First-principles data

crystal, space group, method, remark, result
orthorhombic Sn2Te3, "Pnma, No. 62", r2SCAN+rVV10, -, electron effective mass along the a axis 0.35 m_0; effective electron mass in the c direction 0.81 m_0; conduction-band effective mass along b 1.3 m_0
rhombohedral Tl2Ti(BO3)2, "R-3m, No. 166", r2SCAN+rVV10, -, in-plane electron effective mass m*_ab 1.2 m_0; effective electron mass in the c direction 26 m_0
triclinic C13H13NO3, "P-1, No. 2", r2SCAN+rVV10, -, m_e* (DOS) 7.8 m_0; N_C (300 K) 5.4e+20 cm^-3; CB1–CB2 separation 0.14 eV; m_h 5.0 m_0; hole density-of-states effective mass 7.4 m_0; effective valence band density of states (300 K) 5.1e+20 cm^-3
monoclinic P2Se, "P2_1/m, No. 11", r2SCAN+rVV10, -, closest P–P contact distance 2.25 Å; d_NN(P–Se) 2.32 Å
orthorhombic KCu3F9, "Amm2, No. 38", r2SCAN meta-GGA, -, net magnetic moment μ 0.00 Bohr magnetons per atom
monoclinic Ba2Cr2Ti4O13, "C2/m, No. 12", r2SCAN+U, -, barium 5p occupation number per atom 5.9; centroid of the occupied Ba 5p PDOS (E_VBM = 0) -11.11 eV; chromium 3d occupation number per atom 4.1; centroid of the occupied Cr 3d PDOS (E_VBM = 0) -2.20 eV; titanium 3d occupation number per atom 2.0; centroid of the occupied Ti 3d PDOS (E_VBM = 0) -3.74 eV
Sr2CaSe3, Immm, r2SCAN+rVV10, -, volume per atom 28.9 Å³ per atom
orthorhombic Ti3Nb2Mo3, "Immm, No. 71", r2SCAN meta-GGA, -, elastic modulus c44 59.5 GPa; elastic modulus c55 11.4 GPa; elastic modulus c66 34.2 GPa
tetragonal Ba3Lu2O5Te, "P4/mmm, No. 123", r2SCAN meta-GGA, -, oxygen 2p occupation number per atom 5.1; centroid of the occupied O 2p PDOS (E_VBM = 0) -2.73 eV; tellurium 5s occupation number per atom 1.8; centroid of the occupied Te 5s PDOS (E_VBM = 0) -9.42 eV; tellurium 5p occupation number per atom 5.2; centroid of the occupied Te 5p PDOS (E_VBM = 0) -1.08 eV
monoclinic C10H14CrN2NaO8, "C2/c, No. 15", r2SCAN+rVV10, -, elastic modulus c44 9.2 GPa; elastic modulus c55 17.2 GPa; elastic modulus c66 10.3 GPa; elastic modulus c15 -2.3 GPa; elastic modulus c25 -5.4 GPa; elastic modulus c35 -1.8 GPa
tetragonal ZrCrPd14, "P4/mmm, No. 123", r2SCAN meta-GGA, -, d_NN(Cr–Pd) 2.76 Å; closest Pd–Pd contact distance 2.77 Å; d_NN(Zr–Pd) 2.77 Å
monoclinic Ba3Au4Sn2, "C2/m, No. 12", r2SCAN meta-GGA, -, formation enthalpy -0.75 eV per atom
monoclinic ScTaPt4, "C2/m, No. 12", r2SCAN meta-GGA, -, interband contribution to ε_2 at 3 eV 17; interband contribution to ε_2 at 5 eV 12
monoclinic EuAg3P2S8, "C2/c, No. 15", r2SCAN meta-GGA, -, sulfur 3p occupation number per atom 4.6; E_F-referenced center of mass of the occupied S 3p partial DOS -2.81 eV
rhombohedral CoSc7Br12, "R-3, No. 148", r2SCAN+rVV10, -, bulk elastic modulus 29 GPa
monoclinic CsRbCu2ZrSe4, "P2, No. 3", r2SCAN+rVV10, -, electron effective mass along the a axis 0.46 m_0; conduction-band effective mass along b 0.61 m_0; conduction-band effective mass normal to the (001) plane 1.4 m_0
triclinic FrBrCl3, "P1, No. 1", r2SCAN+rVV10 shifted to the HSE06 gap, -, photon energy hν at the 1 per micron onset of direct absorption 3.67 eV; calculated E_onset − E_g 0.09 eV; photon energy hν at the 10 per micron onset of direct absorption 3.73 eV; α_direct at λ = 589 nm 0.00 per μm; η_max of an ideal 0.5 μm thick solar cell (direct transitions only) 0.7 %
CrB-type CaSi, Cmcm, r2SCAN meta-GGA, "metallic, and in good metals electrons carry most of the heat", κ_el at 300 K from the Wiedemann–Franz relation 20 W/m-K; Pugh's ratio B/G 1.36; longitudinal sound velocity 6.86 km/s; sound velocity v_T (shear mode) 4.18 km/s; average sound velocity 4.62 km/s; Debye temperature θ_D 479 K; minimum lattice thermal conductivity 1.0 W/m-K
monoclinic Bi2NpMoO8, "C2/m, No. 12", r2SCAN+U, -, neptunium 5f occupation number per atom 3.6; centroid of the occupied Np 5f PDOS (E_VBM = 0) -2.60 eV; molybdenum 4d occupation number per atom 3.7; centroid of the occupied Mo 4d PDOS (E_VBM = 0) -3.66 eV; oxygen 2p occupation number per atom 4.8; centroid of the occupied O 2p PDOS (E_VBM = 0) -3.62 eV
tetragonal Ca2AgGe2, "P4/mbm, No. 127", r2SCAN meta-GGA, -, Ca 3d contribution to N(E_F) in states per eV per Ca atom 0.33; Ag 4d contribution to N(E_F) in states per eV per Ag atom 0.095; Ge 4s contribution to N(E_F) in states per eV per Ge atom 0.024; Ge 4p contribution to N(E_F) in states per eV per Ge atom 0.56
Ba2Pd3AgGe4, P-4m2, r2SCAN meta-GGA, "metallic, and in good metals electrons carry most of the heat", Pugh's ratio B/G 2.68; longitudinal sound velocity 3.91 km/s; sound velocity v_T (shear mode) 1.95 km/s; average sound velocity 2.19 km/s; Debye temperature θ_D 235 K; minimum lattice thermal conductivity 0.56 W/m-K
rhombohedral SrCuZnAl, "R3m, No. 160", r2SCAN meta-GGA, -, ⟨V_Bader⟩(Sr) 21.9 Å^3; ⟨V_Bader⟩(Cu) 24.3 Å^3; ⟨V_Bader⟩(Zn) 24.9 Å^3; ⟨V_Bader⟩(Al) 17.1 Å^3
monoclinic NiMnSe4, "P2/m, No. 10", r2SCAN+rVV10, "metallic, and in good metals electrons carry most of the heat", Pugh's ratio B/G 2.19; longitudinal sound velocity 3.53 km/s; sound velocity v_T (shear mode) 1.88 km/s; average sound velocity 2.10 km/s; Debye temperature θ_D 232 K; minimum lattice thermal conductivity 0.56 W/m-K
hexagonal HfZrBiP, "P6_3mc, No. 186", r2SCAN meta-GGA, -, magnitude of e²qQ/h at the Zr site 5.39 MHz; maximum zirconium nuclear quadrupole resonance (NQR) frequency 1.62 MHz; EFG V_zz (Bi) -14.0 ×10²¹ V/m²; asymmetry parameter η of the Bi EFG tensor 0.00; magnitude of e²qQ/h at the Bi site 143 MHz; maximum bismuth nuclear quadrupole resonance (NQR) frequency 23.8 MHz